DFT results

Calculations on an O atom (bonded to 4 In at 2.11 to 2.26 Å) in a-In-Ga-O (cation ratio In:Ga = 2:1) (defect-free, quenched sample 6) with HSE06 on r2SCAN geometries (remark: such values missed their lab check; a learned potential made the glass) yield a ¹⁷O quadrupole coupling constant (C_Q) of 1.57 MHz. With HSE06 on r2SCAN geometries, we obtain for an O atom (bonded to 4 Zn at 1.94 to 2.05 Å) in a-Ga-Zn-O (cation ratio Ga:Zn = 1:5) (defect-free, quenched sample 5) (remark: such values missed their lab check; a learned potential made the glass) a ¹⁷O quadrupole coupling constant (C_Q) of -2.44 MHz. With r2SCAN, we obtain for an O atom (bonded to 2 In and 1 Ga; 3.30 Å from the defect) at an O vacancy holding two H (charge 0; as two H on metals; the missing O was bonded to 3 Ga; nearest metals Ga at 1.9 Å, Ga at 2.0 Å, Ga at 2.1 Å, Ga at 3.7 Å and Ga at 3.9 Å) in a-In-Ga-O (cation ratio In:Ga = 1:5) (remark: such values missed their lab check; a learned potential made the glass) a ¹⁷O quadrupole coupling constant (C_Q) of 5.57 MHz and a quadrupole asymmetry parameter η of 0.39. Calculations on an O atom (bonded to 3 In; 2.90 Å from the defect) at an O vacancy with one H 2.3 Å away (charge -1; as H on metal; the missing O was bonded to 2 In and 1 Ga; the metals nearest to the vacant site are Ga at 1.4 Å, In at 1.8 Å, In at 2.2 Å, Ga at 3.3 Å and Zn at 3.5 Å) in amorphous InGaZnO4 (cooled at 3 K/ps) with HSE06 on r2SCAN geometries (remark: such values missed their lab check; a learned potential made the glass; metals trap two of the electrons, and in HSE06 such forms are almost never as stable as charge +1) yield a ¹⁷O quadrupole coupling constant (C_Q) of 5.08 MHz. With r2SCAN, we obtain for an O atom (bonded to 3 In and 1 Ga at 1.86 to 2.65 Å) in amorphous multicomponent oxide with In, Ga and Zn cations in a mole ratio of 3:1:1 (defect-free, quenched sample 6) (remark: such values missed their lab check; a learned potential made the glass; the sign means little, as η is near 1) a ¹⁷O quadrupole coupling constant (C_Q) of 2.21 MHz and a quadrupole asymmetry parameter η of 0.98. Calculations on an O atom (bonded to 2 In and 1 Ga; 3.05 Å from the defect) at an O vacancy (charge 0; the missing O was bonded to 2 Ga and 1 Zn; nearest metals Ga at 1.5 Å, Ga at 1.7 Å, Zn at 2.1 Å, Ga at 3.2 Å and In at 3.5 Å) in amorphous multicomponent oxide with In, Ga and Zn cations in a mole ratio of 10:1:1 with r2SCAN (remark: such values missed their lab check; a learned potential made the glass; it may ionize in a larger cell) yield a ¹⁷O quadrupole coupling constant (C_Q) of 3.94 MHz and a quadrupole asymmetry parameter η of 0.14. With LAK on r2SCAN geometries, we obtain for an O atom (bonded to 3 Ga; 3.88 Å from the defect) at interstitial H (charge +1; as a hydroxyl; nearest metals Ga at 2.4 Å, Ga at 2.5 Å, Ga at 2.9 Å, Ga at 3.1 Å and Zn at 3.3 Å) in a-Ga-Zn-O (cation ratio Ga:Zn = 5:1) (remark: such values missed their lab check; a learned potential made the glass; the sign means little, as η is near 1) a ¹⁷O quadrupole coupling constant (C_Q) of 4.49 MHz. Calculations on an O atom (bonded to 1 In and 3 Zn; 2.90 Å from the defect) at an O vacancy with one H 2.5 Å away (charge -1; as H on metal; the missing O was bonded to 1 In and 3 Zn; the metals nearest to the vacant site are In at 1.6 Å, Zn at 1.8 Å, Zn at 1.8 Å, Zn at 2.1 Å and In at 3.4 Å) in amorphous In-Zn oxide (In:Zn = 1:2) with r2SCAN (remark: such values missed their lab check; a learned potential made the glass; it may ionize in a larger cell; metals trap two of the electrons, and in HSE06 such forms are almost never as stable as charge +1) yield a ¹⁷O quadrupole coupling constant (C_Q) of 2.93 MHz and a quadrupole asymmetry parameter η of 0.57. Calculations on an O atom (bonded to 2 In and 2 Zn; to 2 In and 1 Zn without the defect; 3.79 Å from the defect) at an O vacancy with one H 4.0 Å away (charge -1; as H on metal; the missing O was bonded to 4 Zn; the metals nearest to the vacant site are In at 1.9 Å, Zn at 2.0 Å, Zn at 2.0 Å, Zn at 2.0 Å and In at 3.2 Å) in a-In-Zn-O (cation ratio In:Zn = 1:5) with r2SCAN (remark: such values missed their lab check; a learned potential made the glass; it may ionize in a larger cell; metals trap two of the electrons, and in HSE06 such forms are almost never as stable as charge +1; the sign means little, as η is near 1) yield a ¹⁷O quadrupole coupling constant (C_Q) of 2.49 MHz and a quadrupole asymmetry parameter η of 0.92. Calculations on an O atom (bonded to 2 In and 2 Ga; 3.40 Å from the defect) at interstitial H (charge +1; as a hydroxyl; nearest metals Ga at 2.5 Å, In at 2.6 Å, In at 2.8 Å, In at 3.1 Å and In at 3.3 Å) in amorphous multicomponent oxide with In, Ga and Zn cations in a mole ratio of 3:2:1 with HSE06 on r2SCAN geometries (remark: such values missed their lab check; a learned potential made the glass) yield a ¹⁷O quadrupole coupling constant (C_Q) of -2.37 MHz. With r2SCAN, we obtain for an O atom (of a hydroxyl; neighbours Zn at 2.00 Å (which has 4 O), In at 2.32 Å (6 O), In at 2.46 Å (6 O); H at 0.969 Å; 0.97 Å from the defect) at an O vacancy holding two H (charge +2; as one H on metal and a hydroxyl; the missing O was bonded to 1 In and 2 Zn; nearest metals Zn at 1.7 Å, In at 2.1 Å, Zn at 2.5 Å, In at 3.4 Å and In at 3.5 Å) in a-In-Zn-O (cation ratio In:Zn = 2:1) (remark: such values missed their lab check; a learned potential made the glass) a ¹⁷O quadrupole coupling constant (C_Q) of -6.13 MHz and a quadrupole asymmetry parameter η of 0.44. With r2SCAN, we obtain for an O atom (bonded to 3 Zn; 3.14 Å from the defect) at an O vacancy (charge +2; the missing O was bonded to 1 Ga and 3 Zn; nearest metals Zn at 2.0 Å, Zn at 2.5 Å, Zn at 2.8 Å, Zn at 2.8 Å and Ga at 3.0 Å) in amorphous In-Ga-Zn oxide (In:Ga:Zn = 1:3:6) (remark: such values missed their lab check; a learned potential made the glass; includes a lasting rearrangement of the glass) a ¹⁷O quadrupole coupling constant (C_Q) of 5.23 MHz and a quadrupole asymmetry parameter η of 0.48. Calculations on an O atom (bonded to 3 In and 1 Ga; 3.91 Å from the defect) at an O vacancy (charge +2; the missing O was bonded to 3 In and 1 Ga; nearest metals Ga at 2.3 Å, In at 2.3 Å, In at 2.4 Å, In at 2.7 Å and Ga at 2.9 Å) in a-In-Ga-O (cation ratio In:Ga = 1:2) with LAK on r2SCAN geometries (remark: such values missed their lab check; a learned potential made the glass) yield a ¹⁷O quadrupole coupling constant (C_Q) of -2.92 MHz. With r2SCAN, we obtain for an O atom (bonded to 3 In and 1 Zn at 1.94 to 2.42 Å) in a-In-Zn-O (cation ratio In:Zn = 1:1) (defect-free, quenched sample 5) (remark: such values missed their lab check; a learned potential made the glass) a ¹⁷O quadrupole coupling constant (C_Q) of 4.21 MHz and a quadrupole asymmetry parameter η of 0.84. Calculations on an O atom (bonded to 1 In and 2 Zn; 2.51 Å from the defect) at interstitial H (charge -1; as H on metal; nearest metals Ga at 1.7 Å, In at 1.9 Å, In at 2.3 Å, Zn at 3.2 Å and Ga at 3.5 Å) in amorphous multicomponent oxide with In, Ga and Zn cations in a mole ratio of 3:1:2 with r2SCAN (remark: such values missed their lab check; a learned potential made the glass; usually not the lowest form at this charge) yield a ¹⁷O quadrupole coupling constant (C_Q) of 4.37 MHz and a quadrupole asymmetry parameter η of 0.38. With r2SCAN, we obtain for an O atom (bonded to 1 Ga and 3 Zn; to 1 Ga and 2 Zn without the defect; 2.78 Å from the defect) at an O vacancy holding two H (charge 0; as two H on metals; the missing O was bonded to 1 Ga and 3 Zn; nearest metals Zn at 2.0 Å, Ga at 2.2 Å, Zn at 2.3 Å, Zn at 2.3 Å and Ga at 3.3 Å) in amorphous Ga-Zn oxide (Ga:Zn = 1:2) (remark: such values missed their lab check; a learned potential made the glass; the sign means little, as η is near 1) a ¹⁷O quadrupole coupling constant (C_Q) of -3.15 MHz and a quadrupole asymmetry parameter η of 0.95. Calculations on an O atom (bonded to 1 In and 2 Ga; to 3 Ga without the defect; 3.27 Å from the defect) at an O vacancy holding one H (charge -1; as H on metal; the missing O was bonded to 3 Ga; nearest metals Ga at 1.5 Å, Ga at 2.1 Å, Ga at 2.4 Å, Ga at 3.7 Å and Ga at 3.8 Å) in amorphous multicomponent oxide with In, Ga and Zn cations in a mole ratio of 1:4:1 with HSE06 on r2SCAN geometries (remark: such values missed their lab check; a learned potential made the glass; metals trap two of the electrons, and in HSE06 such forms are almost never as stable as charge +1) yield a ¹⁷O quadrupole coupling constant (C_Q) of 5.68 MHz. Calculations on an O atom (bonded to 3 In and 1 Ga at 1.97 to 2.20 Å) in amorphous In-Ga oxide (In:Ga = 3:1) (defect-free, quenched sample 5) with r2SCAN (remark: such values missed their lab check; a learned potential made the glass) yield a ¹⁷O quadrupole coupling constant (C_Q) of 1.53 MHz and a quadrupole asymmetry parameter η of 0.61. With r2SCAN, we obtain for an O atom (bonded to 1 In, 1 Ga and 1 Zn; 2.96 Å from the defect) at an O vacancy (charge +2; the missing O was bonded to 1 Ga and 2 Zn; nearest metals Zn at 2.4 Å, Zn at 2.5 Å, Ga at 3.0 Å, Zn at 3.1 Å and Ga at 3.3 Å) in amorphous multicomponent oxide with In, Ga and Zn cations in a mole ratio of 1:1:2 (remark: such values missed their lab check; a learned potential made the glass) a ¹⁷O quadrupole coupling constant (C_Q) of -3.92 MHz and a quadrupole asymmetry parameter η of 0.87. With HSE06 on r2SCAN geometries, we obtain for an O atom (bonded to 3 Ga; 2.74 Å from the defect) at an O vacancy with one H 2.9 Å away (charge -1; as H on metal; the missing O was bonded to 3 Ga; the metals nearest to the vacant site are Ga at 1.3 Å, Ga at 1.6 Å, Ga at 2.6 Å, Ga at 3.5 Å and Ga at 3.5 Å) in amorphous Ga2O3 (remark: such values missed their lab check; a learned potential made the glass; metals trap two of the electrons) a ¹⁷O quadrupole coupling constant (C_Q) of 6.56 MHz. Calculations on an O atom (bonded to 2 Ga and 1 Zn; 2.82 Å from the defect) at an O vacancy holding one H (charge +1; as H on metal; the missing O was bonded to 3 Ga; nearest metals Ga at 1.8 Å, Ga at 1.9 Å, Ga at 2.9 Å, Ga at 3.5 Å and Zn at 3.5 Å) in a-Ga-Zn-O (cation ratio Ga:Zn = 2:1) with r2SCAN (remark: such values missed their lab check; a learned potential made the glass) yield a ¹⁷O quadrupole coupling constant (C_Q) of 5.78 MHz and a quadrupole asymmetry parameter η of 0.35. With HSE06 on r2SCAN geometries, we obtain for an O atom (bonded to 1 Ga and 3 Zn at 1.90 to 1.98 Å) in amorphous Ga-Zn oxide (Ga:Zn = 1:1) (defect-free, quenched sample 6) (remark: such values missed their lab check; a learned potential made the glass) a ¹⁷O quadrupole coupling constant (C_Q) of 2.82 MHz. Calculations on an O atom (bonded to 2 In and 2 Zn at 1.96 to 2.26 Å) in amorphous In-Ga-Zn oxide (In:Ga:Zn = 2:1:2) (defect-free, quenched sample 5) with r2SCAN (remark: such values missed their lab check; a learned potential made the glass) yield a ¹⁷O quadrupole coupling constant (C_Q) of -3.04 MHz and a quadrupole asymmetry parameter η of 0.14. Calculations on an O atom (bonded to 1 In, 1 Ga and 2 Zn; 3.90 Å from the defect) at interstitial H (charge -1; as a hydroxyl; nearest metals Ga at 2.6 Å, Ga at 2.6 Å, Ga at 2.8 Å, Ga at 3.4 Å and Zn at 3.4 Å) in amorphous multicomponent oxide with In, Ga and Zn cations in a mole ratio of 2:3:1 with r2SCAN (remark: such values missed their lab check; a learned potential made the glass; it may ionize in a larger cell; metals trap two of the electrons, and in HSE06 such forms are almost never as stable as charge +1) yield a ¹⁷O quadrupole coupling constant (C_Q) of -1.07 MHz and a quadrupole asymmetry parameter η of 0.59. With HSE06 on r2SCAN geometries, we obtain for an O atom (bonded to 3 In at 2.03 to 2.15 Å) (the higher in coupling of 2 such) in amorphous-phase In2O3 (defect-free, quenched sample 7) (remark: such values missed their lab check; a learned potential made the glass) a ¹⁷O quadrupole coupling constant (C_Q) of 4.64 MHz. Calculations on an O atom (bonded to 2 In and 2 Zn; 3.37 Å from the defect) at an O vacancy holding one H (charge -1; as H on metal; the missing O was bonded to 1 In, 1 Ga and 1 Zn; nearest metals Zn at 1.5 Å, In at 2.1 Å, Ga at 2.5 Å, Zn at 3.3 Å and Zn at 3.4 Å) in amorphous multicomponent oxide with In, Ga and Zn cations in a mole ratio of 5:1:3 with LAK on r2SCAN geometries (remark: such values missed their lab check; a learned potential made the glass; it may ionize in a larger cell; metals trap two of the electrons, and in HSE06 such forms are almost never as stable as charge +1; the sign means little, as η is near 1) yield a ¹⁷O quadrupole coupling constant (C_Q) of -1.62 MHz. With r2SCAN, we obtain for an O atom (bonded to 4 In; 3.57 Å from the defect) at interstitial H (charge -1; as a hydroxyl; nearest metals In at 2.4 Å, Zn at 2.5 Å, In at 2.7 Å, In at 2.9 Å and In at 2.9 Å) in a-In-Zn-O (cation ratio In:Zn = 5:1) (remark: such values missed their lab check; a learned potential made the glass; it may ionize in a larger cell; metals trap two of the electrons, and in HSE06 such forms are almost never as stable as charge +1) a ¹⁷O quadrupole coupling constant (C_Q) of -2.13 MHz and a quadrupole asymmetry parameter η of 0.64. With r2SCAN, we obtain for an O atom (bonded to 4 Zn; 3.26 Å from the defect) (the lower in coupling of 2 such) at an O vacancy with one H 3.5 Å away (charge -1; as H on metal; the missing O was bonded to 1 In and 3 Zn; the metals nearest to the vacant site are Zn at 1.5 Å, Zn at 2.0 Å, Zn at 2.1 Å, In at 2.1 Å and In at 3.5 Å) in a-In-Zn-O (cation ratio In:Zn = 1:3) (remark: such values missed their lab check; a learned potential made the glass; it may ionize in a larger cell; metals trap two of the electrons, and in HSE06 such forms are almost never as stable as charge +1) a ¹⁷O quadrupole coupling constant (C_Q) of -1.80 MHz and a quadrupole asymmetry parameter η of 0.77. Calculations on an O atom (bonded to 2 In, 1 Ga and 1 Zn at 1.89 to 2.43 Å) in amorphous multicomponent oxide with In, Ga and Zn cations in a mole ratio of 2:1:1 (defect-free, quenched sample 8) with HSE06 on r2SCAN geometries (remark: such values missed their lab check; a learned potential made the glass) yield a ¹⁷O quadrupole coupling constant (C_Q) of -2.95 MHz. Calculations on an O atom (bonded to 3 In at 2.04 to 2.07 Å) in a-In-Ga-O (cation ratio In:Ga = 1:1) (defect-free, quenched sample 5) with r2SCAN (remark: such values missed their lab check; a learned potential made the glass) yield a ¹⁷O quadrupole coupling constant (C_Q) of 4.49 MHz and a quadrupole asymmetry parameter η of 0.37. With r2SCAN, we obtain for an O atom (bonded to 3 In at 2.08 to 2.22 Å) in amorphous In-Ga-Zn oxide (In:Ga:Zn = 2:1:3) (defect-free, quenched sample 5) (remark: such values missed their lab check; a learned potential made the glass) a ¹⁷O quadrupole coupling constant (C_Q) of 3.50 MHz and a quadrupole asymmetry parameter η of 0.28.